Computed values

Compound & System & Method & Remark & log10 of the reaction rate per free site in s⁻¹ from the gas at 1 Torr and 1000 °C & log10 k (s⁻¹) for barrier crossing from the adsorbed state, 400 °C & log10 k (s⁻¹) for barrier crossing from the adsorbed state, 600 °C & log10 k (s⁻¹) for barrier crossing from the adsorbed state, 800 °C & log10 k (s⁻¹) for barrier crossing from the adsorbed state, 1000 °C \\
\hline
clean Si(001)-2×1, with one C atom in the nearest like top site that isn't bonded to the site & reaction PH3(g) → PH2* + H* (dissociative adsorption) at the two atoms of one dimer (bare Si and bare Si), 2.36 nm² cell & transition-state theory on HSE06-D3(BJ)//r2SCAN+rVV10 & r2SCAN+rVV10 missed its lab check on barriers & 4.7 & 7.4 & 8.5 & 9.3 & 9.8 \\